Simulation summary

| formula | case | functional | remark | free-surface segregation energy from an interstitial site in bulk NiSi (negative if bound) (solute on the graphene fracture surface) [eV] |
|---|---|---|---|---|
| interstitial F at the coincidence interface of Pnma NiSi(010) with two sheets of graphene | solute density one per 1.13 nm², 4:21 coincidence cell, 12.6° rotation, graphene strained by 2.4% and 1% | r²SCAN+rVV10 | not checked against measurements; an idealized interface, with no sites tried inside the graphene | -1.23 |